1. SrNiH6 [R-3m]: TASK electron effective mass 0.46 m_0
2. CsRbLiAlH<sub>6</sub> [P3m1]: WC electron effective mass 0.44 m_0
3. CsBeAs [C2/m]: TASK electron effective mass 0.72 m_0
4. Ag<sub>2</sub>HgSiS<sub>2</sub>Se<sub>2</sub> [Fmm2]: r2SCAN+SOC electron effective mass 0.13 m_0
5. HgGaAlSeTe<sub>3</sub> [P1]: PBEsol+D3(BJ) electron effective mass 0.12 m_0
6. ordered KLiSe<sub>0.5</sub>Te<sub>0.5</sub> [P4mm]: r2SCAN+D3(BJ) electron effective mass 0.30 m_0
7. MgZn3Si4O12 [C2]: DFT-PBEsol electron effective mass 0.47 m_0
8. Au4Se4Br3F [P1]: DFT-PBEsol electron effective mass 0.40 m_0
9. ScInSb<sub>2</sub>Se<sub>6</sub> [Pm]: mBJ electron effective mass 0.54 m_0
10. Ca2AlGaNb2O10 [C2]: DFT-PBEsol electron effective mass 0.99 m_0
11. Li<sub>2</sub>RaSnSe<sub>4</sub> [I-42m]: DFT-PBEsol electron effective mass 0.45 m_0
12. Be<sub>2</sub>SiCN<sub>4</sub> [I2<sub>1</sub>2<sub>1</sub>2<sub>1</sub>]: DFT-PBEsol (remark: doubtful) electron effective mass 1.81 m_0
13. In<sub>2</sub>SnI<sub>4</sub> [C2/m]: DFT-PBEsol (remark: doubtful) electron effective mass 0.39 m_0
14. AuAgF<sub>6</sub> [R-3]: DFT-PBEsol electron effective mass 1.06 m_0
15. CaS3 [Aea2]: DFT-PBEsol electron effective mass 0.62 m_0
16. ordered In<sub>0.5</sub>Al<sub>0.5</sub>BP<sub>2</sub> [Pmm2]: DFT (LDA) (remark: doubtful: the gap is so narrow that the bands may be inverted) electron effective mass 0.47 m_0
17. MgGe2Zn4O7 [R3m]: DFT-PBEsol (remark: doubtful) electron effective mass 0.83 m_0
18. Li<sub>3</sub>ClIBr [Cc]: DFT (LDA) electron effective mass 0.40 m_0
19. ZnAc<sub>2</sub>O<sub>4</sub> [I4/mmm]: DFT-r2SCAN electron effective mass 0.49 m_0
20. CsFeF6 [R-3m]: DFT-HSE06 electron effective mass 3.13 m_0
21. RbSnH<sub>2</sub> [C2]: r2SCAN+SOC electron effective mass 0.45 m_0
22. Fr2Na3Br5 [C2/m]: DFT-PBEsol electron effective mass 0.31 m_0
23. NaBaBi [F-43m]: MGGAC electron effective mass 0.21 m_0
24. Cs<sub>2</sub>Rb<sub>2</sub>BeAsP [R3m]: DFT-HSE06 electron effective mass 0.29 m_0